Computed values

r2SCAN meta-GGA gives Ge₃MgMn₄ (Pnma) a net magnetic moment of 0.85 μB/atom.
r2SCAN+rVV10 gives Mo₂N₅Y (C2) a net magnetic moment of 0.00 μB/atom.
r2SCAN meta-GGA gives AlBa₂N₃Ni (P-1) a net magnetic moment of 0.00 μB/atom.
r2SCAN meta-GGA predicts that BBe₂NO₆ (P2₁) has a net magnetic moment of 0.00 μB/atom.
r2SCAN meta-GGA gives Hg₂NaO₂ (P-1) a net magnetic moment of 0.00 μB/atom.
r2SCAN meta-GGA predicts that Au₂O₅Pt (P-1) (remark: the magnetic order is undecided) has a net magnetic moment of 0.00 μB/atom.
r2SCAN+U gives Cu₃O₅Sn (P2₁2₁2₁) a net magnetic moment of 0.00 μB/atom.
r2SCAN+rVV10 gives CaN₂Sn (R-3m) a net magnetic moment of 0.00 μB/atom.
r2SCAN+rVV10 gives AcSbS3 (Pna21) a net magnetic moment of 0.00 μB/atom.
r2SCAN meta-GGA gives W3Si4 (I4/mmm) a net magnetic moment of 0.00 μB/atom.
DFT (PBEsol) predicts that Mn8AsSe7 (P-6m2) has a net magnetic moment of 0.00 μB/atom.
r2SCAN meta-GGA gives CrH₄V (P4/mmm) a net magnetic moment of 0.00 μB/atom.
r2SCAN meta-GGA gives As₄Ba₃CuLa (P4/mmm) a net magnetic moment of 0.00 μB/atom.
r2SCAN+U gives O₆SiV₂ (C2) a net magnetic moment of 0.00 μB/atom.
r2SCAN+rVV10 gives InNi₂Sb₃ (P2₁) a net magnetic moment of 0.00 μB/atom.
r2SCAN meta-GGA gives Ca₂Se₄Ti (Pbam) a net magnetic moment of 0.00 μB/atom.
r2SCAN meta-GGA predicts that CaGe₂Mg (Cmmm) has a net magnetic moment of 0.00 μB/atom.
r2SCAN meta-GGA gives B₂HoRh₃ (P6/mmm) (remark: 4f moments left out) a net magnetic moment of 0.00 μB/atom.
HSE06 hybrid DFT gives Ba₇O₂₄SrTi₈ (I4mm) a net magnetic moment of 0.00 μB/atom.
r2SCAN meta-GGA gives ReSc₂ (Cmcm) (remark: the magnetic order is undecided) a net magnetic moment of 0.00 μB/atom.
As measured, Zn0.5Ni0.5Fe2O4 (alloy, spinel, Fd-3m) has a saturation moment per atom of 0.714 μB (low temperature). r2SCAN+U gives Fe₄NiO₈Zn (F-43m) a net magnetic moment of 1.29 μB/atom.
r2SCAN meta-GGA gives Mn₄Si₅V₂ (Ibam) a net magnetic moment of 0.00 μB/atom.
r2SCAN+U predicts that Fe₃O₇V (R3) has a net magnetic moment of 0.00 μB/atom.
r2SCAN+rVV10 predicts that Al₂Mg₂Se₅ (P-3m1) has a net magnetic moment of 0.00 μB/atom.
r2SCAN meta-GGA predicts that BaBi₂Fe₃KMnO₁₀ (Imm2) has a net magnetic moment of 0.00 μB/atom.
r2SCAN+rVV10 gives As₅NbTi₃ (C2/m) a net magnetic moment of 0.00 μB/atom.
DFT (PBEsol) gives CoGeRh (Pnma) a net magnetic moment of 0.24 μB/atom.
r2SCAN meta-GGA gives Sc₂Si (Pmma) (remark: the magnetic order is undecided) a net magnetic moment of 0.04 μB/atom.
r2SCAN+rVV10 predicts that AsSbZr (P4/mmm) has a net magnetic moment of 0.00 μB/atom.
r2SCAN meta-GGA predicts that In₃O₃Sc (Cm) has a net magnetic moment of 0.00 μB/atom.
r2SCAN meta-GGA gives CuF₂ (Pbca) a net magnetic moment of 0.00 μB/atom.
r2SCAN meta-GGA predicts that Ca₃S₅Zn₂ (P3m1) has a net magnetic moment of 0.00 μB/atom.